We ran HISS on a C vacancy near the SiO2-covered polar faces of 4H-SiC (depth 3.8 Å in the 4H-SiC, SiO2 on Si-face (0001), interface 1) (remark: one site in one model; the same calculation in HSE06 missed its lab check) and found that its thermodynamic charge-state transition energy (+2/+1) measured from the valence band top of 4H-SiC is 1.73 eV, its thermodynamic charge-state transition energy (+1/0) measured from the valence band top of 4H-SiC is 1.96 eV, its thermodynamic charge-state transition energy (0/-1) measured from the valence band top of 4H-SiC is 3.03 eV and its thermodynamic charge-state transition energy (-1/-2) measured from the valence band top of 4H-SiC is 3.03 eV.